First-principles data

According to SCAN, CsPbI2Br perovskite in P4/mmm, tetragonal (remark: doubtful: the cell and its end members may not have kept one structure) has a mixing enthalpy with respect to Pm-3m CsPbBr3 and Pm-3m CsPbI3 of 3.152 meV atom⁻¹.